Crystal & Method & Remark & Self-trapping energy of the hole polaron [eV] \\
\hline
chalcopyrite AgGaTe2 & r2SCAN & no self-trapped carrier was found & 0.00 \\